With r2SCAN+rVV10, we obtain for Ir4Rh2NiAl7 (C2/m) a computed Eg of 0.00 eV.